* KTaO3 crystallized in a perovskite lattice, (001) film at +2% biaxial strain, space group Amm2, pseudocubic axes a ≤ b: r2SCAN+rVV10 (remark: not checked against measurements) mean polar displacement of Ta along a 0.101 Å, mean polar displacement of Ta along b 0.101 Å, mean polar displacement of Ta along c 0.000 Å
* NaTaO3 crystallized in a perovskite lattice, (001) film at +3% biaxial strain, space group Cc, pseudocubic axes a ≤ b: LDA (remark: not checked against measurements) mean polar displacement of Ta along a 0.092 Å, mean polar displacement of Ta along b 0.092 Å, mean polar displacement of Ta along c 0.002 Å